Calculations on Zn2ZrO4 in No. 55 with r2SCAN yield a softest optical mode frequency at q = 0 (negative if unstable) of 58.89 1/cm, a lattice thermal conductivity (κxx + κyy + κzz)/3 at room temperature of 8.754 W m⁻¹ K⁻¹ and a κl,avg (300 K, no isotope scattering) of 8.904 W m⁻¹ K⁻¹.
Calculations on SnSi3 in No. 187 with PET-OMat-S (machine-learned potential) yield a lattice thermal conductivity (κxx + κyy + κzz)/3 at room temperature of 32.14 W m⁻¹ K⁻¹, a phonon thermal conductivity perpendicular to the c-axis at room temperature of 38.58 W m⁻¹ K⁻¹, a lattice thermal conductivity κL along c at room temperature of 19.27 W m⁻¹ K⁻¹ and a κl,avg (300 K, no isotope scattering) of 34.84 W m⁻¹ K⁻¹.
Calculations on Bi3SbTe4S2 in Pm with LDA yield a mixing energy relative to Bi2Te2S and Sb2Te2S in the R-3m structure of 1.918 meV per atom.
With LDA, we obtain for Sr2Hf3S8 in No. 12 a ΔEf of -2.00 eV atom⁻¹.
With r2SCAN, we obtain for CdHg2Zn2Se5 in No. 160 (+3.6% (0001) biaxial strain, out-of-plane dimension fixed) a strain energy of 23.92 meV per atom and a mean in-plane stress σ∥ (positive = tensile) of 3.710 GPa.
With r²SCAN+D3(BJ), we obtain for BiGaO2S in No. 99 a volume per atom of 15.9 Å^3/atom.
Calculations on NbTiGe in I4/mmm with PBEsol yield a bulk modulus B of 169 GPa.
Calculations on W3Si4 in I4/mmm with HISS+SOC yield a N(E) within ~0.2 eV of EF of 0.143 states/eV per atom.
Calculations on SrPbCd2O2S2 in P3m1 with HSE03 yield a computed direct band gap of 2.689 eV.
With rev-vdW-DF2, we obtain for ZnNiSb in F-43m a volume per atom of 17.3 Å^3/atom.
Calculations on Zn5S2SeTe2 in R3m (+1.5% uniaxial strain along [1-100], other dimensions held) with HSE06 yield a computed direct band gap of 1.235 eV, a strain energy of 1.605 meV per atom and a σ (uniaxial, tension positive) of 1.405 GPa.
Calculations on Ni6BSi2 in No. 189 with r2SCAN yield a N(E) within ~0.2 eV of EF of 0.435 states/eV per atom.
With HSE06, we obtain for TiTaCu2 in No. 187 a volume per atom of 15.1 Å^3/atom.
With PBEsol, we obtain for Be2PbSiP4 in I-4 a N(E) within ~0.2 eV of EF of 0.027 states/eV per atom, a VRH shear modulus G of 52.46 GPa, a VRH-averaged elastic modulus E of 129.7 GPa, a C11 of 134.2 GPa, a C12 of 56.85 GPa and a C13 of 56.17 GPa.
Calculations on MgPb2Se3 in No. 164 with vdW-DF-C09 yield a volume per atom of 26.3 Å^3/atom.
Calculations on Nb2Mn3Ge in No. 166 with r²SCAN+rVV10 yield a ΔEf of -0.23 eV atom⁻¹.
With r2SCAN, we obtain for SrIrZn2 in No. 160 ((0001) biaxial strain, ε = -4.5%) a N(E) within ~0.2 eV of EF of 0.389 states/eV per atom, an average electron speed at the Fermi level of 4.213 10⁵ m/s, a strain energy of 63.19 meV per atom and a mean in-plane stress σ∥ (positive = tensile) of -10.14 GPa.
With vdW-DF2, we obtain for MgZn3Se2Te2 in P3m1 (-2.4% biaxial strain in the (0001) plane) a strain energy of 9.104 meV per atom and a mean in-plane stress σ∥ (positive = tensile) of -2.078 GPa.
Calculations on Al2Se2ClBr in No. 8 with TASK (remark: doubtful) yield an electron band mass of 0.45 m_e.
Calculations on TiAuIn in No. 216 with WC yield a C44 of 49.78 GPa, a Poisson's ratio (Hill) of 0.342, a longitudinal sound velocity vl (polycrystalline) of 4.223 km/s, an isotropic aggregate VS of 2.070 km/s and a Debye temperature from elastic constants of 252.7 K.
Calculations on Ga2BAs3 in Imm2 (on the lattice of Ga2BP3) with HISS yield a computed direct band gap of 1.846 eV.
With HSE06, we obtain for Hf3Ti2In in Cmmm a ΔEf of -0.06 eV atom⁻¹.
Calculations on Cu2ZnBr4 in No. 111 with PBEsol yield a volume per atom of 24.3 Å^3/atom.
With PBEsol, we obtain for Y2ZrZn in No. 99 a ΔEf of -0.10 eV atom⁻¹.
With MACE-MPA-0 (machine-learned potential), we obtain for CsCl-type LaIn a volume per atom of 30.9 Å^3/atom.
Calculations on NaLiSn2I6 in R3 with WC yield a computed direct band gap of 1.594 eV.
With LDA, we obtain for ZrTaSnS6 in P3m1 (at 1 GPa) a N(E) within ~0.2 eV of EF of 0.273 states/eV per atom.
With AM05, we obtain for MnSnF6 in Fm-3m (remark: not the ground state) a largest local spin magnetic moment μ_spin of 4.540 μ_B.
Calculations on germanium tetrafluoride (GeF4) in No. 217 (at a pressure of 2 GPa) with HSE06+D3 (remark: doubtful: two programs disagree under rVV10) yield a volumetric change of -13.85 %.
With PBEsol, we obtain for CdMg2SeTe2 in No. 21 a volume per atom of 27.6 Å^3/atom.
Calculations on Ti3Ru4Cu in No. 166 with rev-vdW-DF2 (remark: doubtful: it includes the strain energy of another functional's geometry) yield a ΔEf of -0.48 eV atom⁻¹.
With HSE06, we obtain for Cu5Ge in No. 65 a volume per atom of 12.5 Å^3/atom.